Computed values

formula	system	functional	remark	result
the aqueous cleavage of the Si-O bond of Si(OH)3-OHf(OH)3 (a cluster model of a silicate of Hf) by water (helped by H3PO4)	3 further explicit waters, etchant at 1 mol/L, associative path	PBE0-D3(BJ)/SMD//B3LYP-D4	this method missed its lab check; includes the metal's uptake of water; the metal may hold too few waters; forms with a further bridge, which can be much lower, were left out	ΔG(separated reactants → intermediate adduct) at 25 °C 15.4 kJ mol⁻¹; G(product complex) − G(separated reactants) at 25 °C -72.0 kJ mol⁻¹
aqueous cleavage of the Si-O bond of SiF-O at a corner of the cube Si8O12, whose other corners bear H (a cluster model of SiO2) by H3PO4	3 extra explicit H2O, [etchant] = 1 M, associative pathway	r2SCAN-D4/SMD//B3LYP-D4	this method missed its lab check	ΔG(separated reactants → intermediate adduct) at 25 °C 49.0 kJ mol⁻¹; G_rel of the second TS (Si–O bond rupture with 2 H transfers, 25 °C, isolated reactants = 0) 60.3 kJ mol⁻¹
aqueous-phase Si–Br cleavage through HF attack on a Si(SiH3)3–Br cluster representing silicon after halogen etching	6 extra explicit H2O, [etchant] = 1 M, associative pathway	PBE0-D3(BJ)/SMD//B3LYP-D4	this method missed its lab check	ΔG(separated reactants → intermediate adduct) at 25 °C 3.2 kJ mol⁻¹; G(product complex) − G(separated reactants) at 25 °C -15.1 kJ mol⁻¹
the aqueous cleavage of the Si-O bond of Si(OSiH3)F2-OSiH3 (a cluster model of SiO2) by acetic acid	3 further explicit waters, etchant at 1 mol/L, associative path	PBE0-D3(BJ)/SMD//B3LYP-D4	this method missed its lab check	ΔG(separated reactants → intermediate adduct) at 25 °C 45.9 kJ mol⁻¹
reaction of the silicon oxynitride model cluster Si(OSiH3)2(NH2)-OSiH3 with H3PO4 in water to break the Si–O bond	3 extra explicit H2O, [etchant] = 1 M, associative pathway	PBE0-D3(BJ)/SMD//B3LYP-D4	this method missed its lab check	ΔG(separated reactants → intermediate adduct) at 25 °C -20.6 kJ mol⁻¹